{"formula": "CuPdPtHf", "sg": "I-4m2", "xc": "PBEsol+DMFT", "long-time d-shell moment in the paramagnet (maximum over sites) [Bohr magnetons]": 0.000, "instantaneous d-shell moment (maximum over sites) [Bohr magnetons]": 0.775, "quasi-particle mass in units of the bare band mass": 1.003}
{"formula": "GaFe", "sg": "Pm-3m", "xc": "PBEsol+DMFT", "long-time d-shell moment in the paramagnet (maximum over sites) [Bohr magnetons]": 0.944, "instantaneous d-shell moment (maximum over sites) [Bohr magnetons]": 1.941, "quasi-particle mass in units of the bare band mass": 2.127}